Computed values

| formula | space group | system | method | remark | substitution energy [eV] |
|---|---|---|---|---|---|
| Ca2Pt4GaSi3 | C222 | Al substituting for Si (5-fold site), 1 in 9 | GGA-PBEsol | - | 0.09 |
| Sc$_2$ZrN$_2$ | No. 166 | Hf-on-Sc substitution, 1 out of 14 | r²SCAN | - | 0.43 |
| ordered In$_{0.5}$Ga$_{0.5}$S$_{0.5}$Te$_{0.5}$ | No. 187 | Bi-on-Te substitution, 1 out of 8 | r2SCAN+D3(BJ)-ATM | - | 1.16 |
| ScTa$_2$Al$_4$ | No. 139 | Hf-on-Sc substitution, 1 out of 4 | r²SCAN | - | 0.21 |
| D022 NbAl$_3$ | No. 139 | La-on-Nb substitution, 1 out of 9 | AM05 | doubtful: it includes the strain energy of another functional's geometry | 2.54 |
| NaAg3ZrSe4 | P-43m | Pb substituting for Na, 1 in 4 | r²SCAN | - | 3.17 |
| wurtzite BeO | - | Si-on-Be substitution, 1 out of 24 | HSE | doubtful: it includes the strain energy of another functional's geometry | 7.52 |
| Sc$_4$Ga$_3$Ge | No. 25 | Sn-on-Ga substitution (site 1 of 3), 1 out of 12 | BEEF-vdW | doubtful: it includes the strain energy of another functional's geometry | 0.10 |
| ordered Ge$_{0.6}$Si$_{0.4}$ | No. 119 | Bi-on-Si substitution (site 1 of 2), 1 out of 20 | DFT-LDA | doubtful: it includes the strain energy of another functional's geometry | 1.30 |
| Mg$_2$SiO$_4$ | No. 227 | Pt-on-Si substitution, 1 out of 8 | r2SCAN+rVV10 | - | 11.36 |
| Nb$_2$WMo$_4$ | No. 160 | Ta-on-Nb substitution (site 1 of 2), 1 out of 8 | GGA-PBEsol | - | -0.12 |
| Y$_2$CSe | No. 194 | Si-on-C substitution, 1 out of 8 | GGA-PBEsol | - | 0.51 |